- ZnAsP (I212121): r²SCAN atomic volume 20.0 A^3/atom